Computed values

[r2SCAN+rVV10] O vacancy near the amorphous HfO2/amorphous InGa3Zn2O8 interface, 1.0 Å into the amorphous HfO2 from interface 1, total charge 0, reaction: the O vacancy + H2 → 2 H on its cations (remark: one path at one site in one model; the H2 is bound to the site; the reactants have a lower arrangement; not checked against measurements): forward activation energy = 0.05 eV, reaction energy, ΔE = -1.50 eV
[scalar-relativistic r2SCAN] isolated B⁰–Cl⁰ atom pair, lowest electronic state found, the interaction energy over the bare nuclei's repulsion (remark: not checked against measurements): screening function at an interatomic distance of 1.3 Å = -0.00107, screening function at an interatomic distance of 1.4 Å = -0.00379
[hybrid DFT (HSE06)] layer of (100)-oriented o-Hf0.5Zr0.5O2 with an amorphous SiO2 underlayer, Si atom (bonded to 3 O at 1.62 to 1.65 Å and 1 Si at 2.46 Å; 1.3 Å from the defect's centre; 3.6 Å into the amorphous SiO2 from the interface) at an O vacancy (charge 0; 4.6 Å into the amorphous SiO2 from the interface) in a stack (remark: one small model of the interface; the alloy is an ordered stand-in): ground-state intrinsic atomic orbital charge q_IAO of Si = 1.40 e
[B2GP-PLYP-D3(BJ)//ωB97X-D3(BJ)] gas-phase dissociative electron attachment e⁻ + Si(nPr)F2 → Si(nPr)F⁻ + F (remark: not checked against measurements): minimum energy thermochemically required for the reaction at 0 K = 4.77 eV
[RPBE//r2SCAN+rVV10] α-Al2O3(0001), hydroxylated, 15.3 bridging OH groups/nm², reaction O-AlMe2* + O3 → O-AlMe(CH2-OOOH)* (oxidant's insertion; following O-H* + AlMe3 → O-AlMe2* + CH4; the grafted Al is bonded to one O and one OH of the surface), 1.37 nm² cell (remark: not checked against measurements; an electron probably moves on adsorption; its electronic state is in doubt; the surface has already gained unpaired spins): E_ads of the unreacted molecule (negative = bound) = -0.22 eV
[r2SCAN-D4//ωB97X-D3(BJ)] gas-phase ion-pair formation e⁻ + AlCpCl2 → AlCpCl⁺ + Cl⁻ + e⁻ (remark: not checked against measurements): minimum energy thermochemically required for the reaction at 0 K = 7.16 eV
[transition-state theory on optB88-vdW//r2SCAN+rVV10] amorphous SiO2 surface with an OH density of 4.1 nm⁻², reaction O-H* + MoOCl4 → O-MoOCl3* + HCl at a full inhibitor layer of ethanol (bound by EtOH + OH* → C2H5O* + H2O; 3.4 per nm²), less one molecule per cell,, 1.45 nm² cell, gas at 10 Pa (remark: not checked against measurements; an unconfirmed saddle; one patch of a glass that a learned potential made; the slab has a lower form; with estimated vibrations): activation energy of the reaction from the adsorbed state, from the local Arrhenius slope at 400 °C = 0.86 eV, log10 of the forward rate constant from the adsorbed state (s⁻¹) at 400 °C = 6.8, decadic logarithm of the reverse reaction rate constant, k in s⁻¹, at 400 °C = 10.2, log10 of the reaction probability per impingement at T = 400 °C = -3.2
[TASK] O vacancy near the amorphous Al2O3/amorphous InGaZn4O7 interface, 3.0 Å into the amorphous Al2O3 from interface 2, at a site bonded to 3 Al (remark: one site in one model; shallow levels aren't counted; includes a wider rearrangement of the stack; a lower structure may be missing): equilibrium charge state over the entire bandgap of amorphous InGaZn4O7 = 2 e